compound  space group  case  functional  remark  result
Si monovacancy near the interface between Si$_3$N$_4$ and Si(001)  -  9.3 Å into the Si from interface 1, at a site bonded to 4 Si  r2SCAN meta-GGA  one site in one model; a nearby site is lower; a lower state of another sort isn't counted; the defect moves or rebonds away from this site; the same calculation in HSE06 missed its lab check  trap energy E$_T$ − E$_V$ for the 0/-1 transition, referenced to the Si valence band 0.35 eV
single Ta atom adsorbed on the Cu(110) surface at a biaxial tensile strain of 3%  -  -  RPBE  not checked against measurements; the adatom is metastable, as it's lower once it enters or rearranges the surface  second-lowest directional hopping barrier for surface diffusion 1.693 eV; activation barrier for atomic exchange between the adatom and the surface layer 0.074 eV
amorphous In-Ga-O with In:Ga = 1:5  -  Ga atom (bonded to 5 O; to 4 O without the defect; 3.62 Å from the defect) at an O vacancy (charge +2; the missing O was bonded to 3 Ga; nearest metals Ga at 2.2 Å, Ga at 2.3 Å, Ga at 2.3 Å, Ga at 3.4 Å and In at 3.4 Å)  r2SCAN meta-GGA  not checked against measurements; a learned potential made the glass; without the cell's charged background, about 0.2 eV higher per unit of positive charge; with the core hole its sign may differ  initial-state Ga 1s core-level shift (CLS) from the mean Ga binding energy in the defect-free film 0.05 eV; Ga 1s binding energy shift in the initial-state approximation, relative to the same atom without the defect 0.30 eV
a-HfO$_2$ on a-InGaZnO$_4$  -  O atom (bonded to 1 H at 1.00 Å and 3 Hf at 2.15 to 2.29 Å; bonded to the added H; 3.5 Å into the amorphous HfO2 from the interface) at an O vacancy with added H (charge +3; 2.7 Å into the amorphous HfO2 from the interface) in a stack  HSE06 ΔSCF  atoms' shifts narrowly missed their lab check; one small model of the interface; includes a wider rearrangement of the stack; atoms move off their sites; the passivant doesn't stay bonded at the defect  O 1s XPS peak shift toward higher binding energy from the average position inside the amorphous HfO$_2$ before the defect is introduced 1.73 eV
4H-silicon carbide  -  Cu-for-Si substitution, 4H, hex. Si site, net charge -2, 1 unpaired spin, excl. free-carrier scattering, orientation avg.  r2SCAN + T-matrix and Boltzmann transport  this method missed its lab check on dopants that give free carriers; the defect's scattering is probably a little low; leaves out scattering by the defect's spin or reorientation; rough, as its electronic state depends on the k-points; sensitive to a small gap between the defect's levels  k$_L$ (300 K, defect conc. 1e17 cm⁻³) 425 W/(m K); κ$_L$ at room temperature with 1 × 10¹⁸ defects/cm³ 401 W/(m K); lattice thermal conductivity at room temperature for a defect concentration of 1 × 10¹⁹ cm⁻³ 304 W/(m K); lattice heat conductivity for 1 × 10²⁰ defects per cubic centimetre at room temperature 158 W/(m K)
entrance-channel complex of the gas-phase NbF$_5$ + PH$_3$ → Nb(PH$_2$)F$_4$ + HF protolysis  -  singlet state  PW6B95-D3(BJ)//ωB97X-D3(BJ)  not checked against measurements  ΔH_298 with respect to the isolated reactants -47.1 kJ mol⁻¹
magnesium oxide  -  defect pair of a Sc-for-Mg substitution and a Ti-for-Mg substitution, lowest-energy configuration for each charge state  r2SCAN meta-GGA  the pair may not be bound; not checked against measurements  trace of the relaxation volume tensor for q = +2, E$_F$ at the VBM 8.2 Å3; V$_{rel}$ (q = +2, E$_F$ = CBM) 27.8 Å3
amorphous multicomponent oxide with In, Ga and Zn cations in a mole ratio of 1:2:1  -  O atom (bonded to 1 In and 2 Ga at 1.84 to 2.27 Å), defect-free, melt-quenched sample 5  HSE06 on r2SCAN geometries  such values missed their lab check; a learned potential made the glass  C_Q(¹⁷O) -3.94 MHz
α-quartz silica  P3$_2$21, No. 154  defect pair of a S-for-O substitution and a Sn-for-Si substitution, charge +1, spin 1/2, about C1 symmetry, nucleus: O with 2 Si at 1.62 Å, 3.3 Å from the atom with the most spin  r2SCAN on HSE06 geometries  in a test radical the isotropic part was over 25% off the all-electron value  ¹⁷O isotropic hyperfine coupling constant -7.38 MHz; uniaxial hyperfine constant b of the oxygen-17 nucleus (A∥ = a + 2b) -2.57 MHz
COOH adsorbed on Ru(0001) precovered with 9.8 O per nm²  -  1.02 nm² cell  r2SCAN+rVV10//rev-vdW-DF2  the same calculation in rev-vdW-DF2 missed its lab check on clean surfaces  E$_f$ [H$_2$O(g)/CH$_4$(g)/H$_2$(g) reference] 1.52 eV; weakening of adsorption relative to the clean surface (positive if weaker) 0.42 eV
the reaction Pt(Cp)* + O* → Pt(cyclo[CCHCHCHCH])* + OH* on Pt(111)  -  -  harmonic transition-state theory on optB88-vdW//rev-vdW-DF2  the same calculation in rev-vdW-DF2 missed its lab check on barriers; an adsorbate's ring lies on the surface, and has nearly left its metal  log10(k$_{rev}$/s⁻¹) at 300 °C, per site at unit coverages 6.0
cubic boron nitride  -  Cu-for-B substitution, net charge -1, 1 unpaired e⁻, 1E20 defects/cc, free-carrier scattering omitted  HSE06 (partly with r2SCAN force constants) + T-matrix and Boltzmann transport  the same calculation in r2SCAN missed its lab check on dopants that give free carriers; the defect's scattering is probably a little low; leaves out scattering by the defect's spin or reorientation; rough, as its electronic state depends on the k-points; the force constants are rough  relative decrease in lattice thermal conductivity κ$_L$ at room temperature 71 %; added lattice thermal resistivity Δ(1/κ$_L$) at room temperature 2.7 m K/kW
zirconium disilicide  Cmcm, No. 63  O at a vacancy trap on the Si sublattice, energetically preferred Si site, 1 Si and 2 Zr in the coordination shell of O  r2SCAN meta-GGA  rough, from a coarse k-mesh  trace of the relaxation volume tensor 0.0 Å3
amorphous Ga-Zn-O with Ga:Zn = 5:1  -  O atom (bonded to 3 Ga; 3.12 Å from the defect) at an O vacancy holding one H (charge -1; as H on metal; the missing O was bonded to 3 Ga; nearest metals Ga at 1.8 Å, Ga at 1.8 Å, Ga at 2.5 Å, Ga at 3.4 Å and Ga at 3.7 Å)  r2SCAN meta-GGA  such values missed their lab check; a learned potential made the glass; metals trap two of the electrons  C_Q(¹⁷O) 6.44 MHz; η (EFG) 0.22
bixbyite scandium oxide  -  oxygen–scandium divacancy, charge q = -3, host site Sc (CN 6, d(Sc–O) = 2.12 Å)  r2SCAN meta-GGA  such values missed their lab check, which had only other elements  initial-state Sc 2p core-level binding-energy shift relative to the perfect crystal, averaged over 2 atoms 2.5 Å from the defect center -1.23 eV; initial-state ΔBE(Sc 2p) vs. defect-free crystal (single atom at r = 2.8 Å from defect center) -0.83 eV; initial-state ΔBE(Sc 2p) vs. defect-free crystal (single atom at r = 3.2 Å from defect center) -0.94 eV; initial-state ΔBE(Sc 2p) vs. defect-free crystal (single atom at r = 3.4 Å from defect center) -0.96 eV; initial-state Sc 2p core-level binding-energy shift relative to the perfect crystal, averaged over 2 atoms 4.0 Å from the defect center -0.96 eV
threefold-coordinated Si atom bonded to two Si and one O, close to the HfSiO$_4$/Si(001) interface  -  0.6 Å into the Si from interface 2, the lower (001) face of Si against HfSiO4, total charge 0, reaction: Si-H → H in one of that atom's back bonds  HSE06 + transition-state theory with a kT/h prefactor  one path at one site in one model; this method missed its lab check  decadic logarithm of the forward rate constant in 1/s, corrected for zero-point energy, at 125 °C -13.2; decadic logarithm of the forward rate constant in 1/s, corrected for zero-point energy, at 400 °C -2.3